Formula & Symmetry & System & Theory & Remark & Result \\
\hline
cubic Ge & Fd-3m & Ge-site Al impurity at the 90-degree Shockley partial dislocation, Burgers vector 1/6⟨112⟩, line along ⟨110⟩, glide plane (111), core structure: glide set, with the double-period reconstruction, one defect per 16.1 Å of line & DFT-r2SCAN & - & distance from Al to its nearest atom (in the bulk, charge -1) 2.45 Å; Löwdin charge of Al (in the bulk, charge -1) 0.14 e \\
gaseous Ir(acac)(CO)⁻ & - & anion of: (acetylacetonato)(carbonyl)iridium & ωB97M-V//ωB97X-D3(BJ) & - & ground-state spin multiplicity 2 \\
wz-AlN:Y (25 at.% of cations) with Y in unbroken [0001] columns & - & stress: 0, cell: Al36Y12N48, polarization switching: homogeneous, path: via layered hexagonal & DFT (LDA) & - & spontaneous polarization (half the charge switched along c) 112.9 μC/cm² \\
process ReF(g) + e⁻ → Re⁺(g) + F(g) + 2e⁻ & - & - & ωB97M-V//ωB97X-D3(BJ) & not checked against measurements; unsure, as CCSD(T) disagrees; includes a large, rough spin-orbit shift; a ground state's spin is unsure & thermochemical threshold energy at 0 K 12.45 eV \\
amorphous Al2O3 surface with F at an areal density of 7.2 atoms/nm² & - & Al atom (bonded to 2 C, and to F of the surface) of intact adsorbed AlMe3, surface coverage 0.90 nm⁻² & HSE06 ΔSCF on r2SCAN+rVV10 geometries & its lab check passed, but had no case like this; one small patch, and a learned potential made the glass; the surface is metastable, as it has a lower form; partly dissociated, with a bond stretched by over 18%; its calibration, in a metal, may not carry over; at best metastable, as a reacted form is lower; a bond of the surface opens & core-level Al 2p3/2 binding energy (from the vacuum level of the adsorbate-free surface, calibrated to one measured line) 80.69 eV \\
β-phase Si3N4(0001) covered by 6.0 OH and 6.0 NH per nm² & - & bis(tert-butylimido)bis(dimethylamido)molybdenum adsorbed, 1.50 nm² periodic slab, gas held at 10 Pa & transition-state theory on HSE06-D3(BJ)//r2SCAN+rVV10 & not checked against measurements; the slab has a lower form & log10 of the equilibrium fractional coverage by the intact molecule, ignoring reactions (250 °C) -5.6 \\
gaseous FCO & - & name: fluoroformyl radical & CCSD(T)//ωB97X-D3(BJ) & - & adiabatic ionization energy 9.31 eV \\
threefold-coordinated Si atom (C_3≡Si•) near the interface of SiO2 on polar 4H-SiC faces & - & Si-face (0001) 4H-SiC under study at interface 1 with SiO2, defect depth 0.8 Å in the 4H-SiC & DFT-HSE06 & one site in one model & net spin moment (charge state 0) 1 μB; length of the Si atom's shortest bond, to C (charge state 0) 1.887 Å; intrinsic atomic orbital (IAO) charge of the Si atom (charge state 0) 0.75 e; largest Hirshfeld spin of one atom, on Si (charge state 0) 0.56 μB \\
diamond cubic Si & Fd-3m & zinc at a substitutional site (Zn_Si), charge state -2 & DFT-PBEsol & - & on-site force constant of Zn (in any direction) 9.3 eV/Å² \\
fragmentation of a free CuBr molecule into the Cu⁻ anion and atomic bromine upon electron capture & - & - & r2SCAN-D4//ωB97X-D3(BJ) & not checked against measurements; includes a large, rough spin-orbit shift & thermochemical threshold energy at 0 K 2.09 eV \\
W at the Σ5 symmetric tilt grain boundary with [001] tilt axis and (210) GB plane in bcc Mo & - & solute concentration at the boundary of 1 atom/0.89 nm² & DFT-r2SCAN & this method missed its lab check & segregation energy from a substitutional site in bulk Mo (negative if bound) (most stable site) -0.01 eV \\
the reaction Al(CH3CH(CH2)CH3)3* + ScI3* → Al(CH3CH(CH2)CH3)3I* + ScI2* on Al/Sc-terminated Al3Sc(111) & - & - & rev-vdW-DF2 & this method puts whole depositions too far uphill; an adsorbate has partly split & reaction energy (each species adsorbed separately) 1.04 eV \\
c-BN & - & interstitial oxygen atom (O_i), zero net charge & r2SCAN + T-matrix & not checked against measurements & resonant phonon-scattering frequency 7.7 THz \\
the reaction CCHC(O)CHC* → CCHCO* + CHC* on Rh(211) & - & - & r2SCAN+rVV10//rev-vdW-DF2 & the same calculation in rev-vdW-DF2 missed its lab check; the slab's lower magnetic state isn't used & activation barrier from the adsorbed reactant 0.51 eV \\
Cl at the Σ7(321)[-111] symmetric tilt GB in fcc Ir & - & dopant on Ir site, 3.62 dopant atoms/nm² & LAK + Landauer transport & the same calculation in r2SCAN missed its lab check on pure metals' clean boundaries; the solute changed the boundary's structure; may not be converged & specific resistance added to the clean boundary's -0.018 fΩ m²; specific resistance 0.799 fΩ m²; mean electron reflection probability 61.2 %; Landauer conductance per area 0.7663 ×10¹⁵ S/m² \\
pristine NiAl (110) facet & - & N atom (bonded to 2 H and C, and to Al of the surface) of intact adsorbed MeNH2, surface coverage 1.08 nm⁻² & r2SCAN ΔSCF on r2SCAN+rVV10 geometries & not checked against measurements & core-level N 1s binding-energy shift (relative to N bonded to 2 H and C in gaseous MeNH2, after adding the adsorbate-free surface's work function) 0.07 eV; initial-state part of the N 1s shift (relative to N bonded to 2 H and C in gaseous MeNH2, after adding the adsorbate-free surface's work function) 3.06 eV; final-state (screening) part of the N 1s shift (relative to N bonded to 2 H and C in gaseous MeNH2, after adding the adsorbate-free surface's work function) -2.99 eV \\
polar orthorhombic (Pca21) HfO2 with La on 6.25% of the cation sites and Nb on 6.25% of the cation sites & - & (001) film, +2% biaxial strain, one Hf28La2Nb2O64 SQS & r2SCAN+rVV10 & - & effective coordination number of O 3.2; mean bond length of O 2.138 Å \\
W-doped Cu Σ5 (310)[001] symmetric tilt grain boundary (fcc) & - & solute concentration at the boundary of 1 atom/0.81 nm² & DFT-PBEsol & only its sign in r2SCAN was checked against measurements & Rice-Wang change in the work of separation per solute atom (negative if embrittling) (solute left where the cleavage finds it) 1.77 eV \\
reduced-density amorphous InGaZnO4 (ρ = 5.53 g cm⁻³) & - & Ga atom (bonded to 4 O; 3.73 Å from the defect) at an O vacancy holding one H (charge +1; as H on metal; the missing O was bonded to 1 Ga and 2 Zn; nearest metals Ga at 1.7 Å, Zn at 2.0 Å, Ga at 3.0 Å, Zn at 3.1 Å and Ga at 3.7 Å) & DFT-r2SCAN & such values missed their lab check; a learned potential made the glass & quadrupole coupling C_Q of ⁷¹Ga -17.1 MHz; field-gradient asymmetry η 0.33 \\
orthorhombic Ga2PdY & Cmcm & geometry optimized at the r²SCAN level, axis convention a < c < b & HSE06 + Boltzmann transport with a constant mean free path & the same calculation in r2SCAN missed its lab check & ordinary weak-field Hall coefficient at 295 K (negative if electron-like) (field along a) 3.20 ×10⁻¹⁰ m³/C; ordinary weak-field Hall coefficient at 295 K (negative if electron-like) (field along b) 5.47 ×10⁻¹⁰ m³/C; ordinary weak-field Hall coefficient at 295 K (negative if electron-like) (field along c) 3.57 ×10⁻¹⁰ m³/C; ordinary weak-field Hall coefficient at 295 K (negative if electron-like) (averaged over directions) 4.08 ×10⁻¹⁰ m³/C \\
bare m-ZrO2(-111) surface & - & C atom (in C2H6N; bonded to 3 H and N; one of 2 alike) of the adsorbed product of the step Hf(NMe2)4 → Hf(NMe2)3* + NMe2*, surface coverage 0.75 nm⁻² & r2SCAN ΔSCF on r2SCAN+rVV10 geometries & not checked against measurements; the product may have lower forms & core-level C 1s binding-energy shift (relative to C bonded to 3 H and N in gaseous Hf(NMe2)4) -1.20 eV; initial-state part of the C 1s shift (relative to C bonded to 3 H and N in gaseous Hf(NMe2)4) -0.06 eV; final-state (screening) part of the C 1s shift (relative to C bonded to 3 H and N in gaseous Hf(NMe2)4) -1.14 eV \\
InP & F-43m & periodically ordered alloy containing 1 C_P per 8 P lattice sites, neutral In8P7C supercell, space group F-43m, uniaxial tension along [111], all other stress components relaxed & HSE06 on r2SCAN geometries & on a coarse k-mesh that may miss the band edges & band gap (from the highest filled to the lowest empty level, so zero if the guest adds carriers, at r2SCAN's highest stress) 0.00 eV \\
gaseous PH2 & - & - & ωB97M-V//PBE0-D3(BJ) & - & ground-state spin multiplicity 2 \\
the reaction CH2* → CH* + H* on Si-terminated tetragonal WSi2(112) & - & - & RPBE//rev-vdW-DF2 & not checked against measurements; the surface itself rearranges & reaction energy (each species adsorbed separately) -0.31 eV \\
the aqueous cleavage of the Si-F bond of Si(SiH3)3-F (a cluster model of silicon after a halogen's etch) by OH⁻ & - & 6 further explicit waters, etchant at 1 mol/L, associative path & PBE0-D3(BJ)/SMD//B3LYP-D4 & this method missed its lab check; in ωB97M-V/SMD it lies below a neighboring minimum, so is no barrier from that side & Gibbs energy of the first transition state relative to the separated reactants (Si-O forms and H transfer, 25 °C) 15.6 kJ/mol \\
α-quartz SiO2 & P3221 & F on O's site next to P on Si's site, charge -1, spin 1/2, about C1 symmetry, nucleus: O with 2 Si at 1.60 to 1.67 Å, 3.69 Å from the atom with the most spin & DFT-HSE06 & this charge is never the stable one & isotropic ¹⁷O hyperfine coupling a -23.1 MHz; axial ¹⁷O hyperfine coupling b (A∥ = a + 2b) -5.02 MHz; quadrupole coupling eQVzz/h of ¹⁷O -4.83 MHz; field-gradient asymmetry η 0.58; net spin on the atom (in its Voronoi cell) 0.034 electrons; net s spin on the atom (in its PAW sphere) 0.003 electrons \\
cubic Ag & Fm-3m & under (111)[11-2] shear, all other stress components relaxed & DFT-PBEsol & - & true shear stress (at 1.4% shear strain) 0.30 GPa; true shear stress (at 3.5% shear strain) 0.68 GPa; true shear stress (at 7% shear strain) 1.17 GPa; true shear stress (at 10.5% shear strain) 1.44 GPa; true shear stress (at 12.2% shear strain) 1.49 GPa; true shear stress (at 14% shear strain) 1.51 GPa \\
the gas-phase dissociative ionization e⁻ + AlCl(PH3) → Al(PH3) + Cl⁺ + 2 e⁻ & - & - & CCSD(T)//ωB97X-D3(BJ) & not checked against measurements & thermochemical threshold energy at 0 K 17.88 eV \\
EtSH adsorbed on a free monolayer of WSe2 & - & undissociated, 0.66 molecules/nm² & RPBE-D3//r2SCAN+rVV10 & not checked against measurements & adsorption energy (negative if bound) -0.40 eV \\
Ag adatom on free-standing 1L 1H-WSe2 with one V_W point defect & - & - & RPBE on r2SCAN+rVV10 geometries & the same calculation in r2SCAN+rVV10 missed its lab check & binding energy (at its deepest site, against the free atom, positive if bound) 1.82 eV; energy relative to the free atom (at the transition state for passing through) -1.79 eV; energy relative to an adatom on the pristine sheet (at its deepest site) -1.75 eV; energy relative to an adatom on the pristine sheet (at the transition state for passing through) -1.73 eV \\
a-In-Ga-O (cation ratio In:Ga = 1:5) & - & In atom (bonded to 6 O; 3.88 Å from the defect) at an O vacancy holding one H (charge -1; as H on metal; the missing O was bonded to 3 Ga; nearest metals Ga at 1.8 Å, Ga at 1.9 Å, Ga at 2.2 Å, Ga at 3.3 Å and Ga at 3.9 Å) & LAK on r2SCAN geometries & such values missed their lab check, which had only other elements; a learned potential made the glass; metals trap two of the electrons, and in HSE06 such forms are almost never as stable as charge +1 & quadrupole coupling C_Q of ¹¹⁵In 137 MHz \\
the reaction Ru(CH2CHCH2)2(cod)* + O* → Ru(CH2CHCH2)(CH2CHCH)(cod)* + OH* on Ru(0001) & - & cod: 1,5-cyclooctadiene & optB88-vdW//rev-vdW-DF2 & this method puts whole depositions too far uphill & reaction energy (each species adsorbed separately) -1.50 eV \\